Calculated properties

At the DFT (r2SCAN) level, tetragonal Cu<sub>6</sub>YGe<sub>2</sub> in P4/mmm shows a Ge 4p electron count per atom (filled states) of 3.3 and a centroid of the occupied Ge 4p PDOS (E<sub>F</sub> = 0) of -3.77 eV.
At the DFT (r2SCAN) level, tetragonal AlZn<sub>4</sub>Ca<sub>2</sub>Ge<sub>3</sub> in P-4m2 shows a Zn 3d electron count per atom (filled states) of 10, a centroid of the occupied Zn 3d PDOS (E<sub>F</sub> = 0) of -8.01 eV, an Al 3p electron count per atom (filled states) of 2.8, a centroid of the occupied Al 3p PDOS (E<sub>F</sub> = 0) of -3.55 eV, a Ge 4s electron count per atom (filled states) of 1.7 and a centroid of the occupied Ge 4s PDOS (E<sub>F</sub> = 0) of -9.04 eV.
According to r²SCAN+rVV10, monoclinic TiFrSe<sub>2</sub> in C2/c has a Ti 3d electron count per atom (filled states) of 2.7, an occupied Ti 3d band center relative to the valence band maximum of -2.03 eV, a Se 4p electron count per atom (filled states) of 4.8 and an occupied Se 4p band center relative to the valence band maximum of -2.73 eV.
According to DFT (r2SCAN), trigonal Ir<sub>2</sub>RhMg<sub>6</sub> in P-3m1 has a Rh 4d electron count per atom (filled states) of 9.0, a centroid of the occupied Rh 4d PDOS (E<sub>F</sub> = 0) of -1.89 eV, an Ir 5d electron count per atom (filled states) of 8.7 and a centroid of the occupied Ir 5d PDOS (E<sub>F</sub> = 0) of -2.08 eV.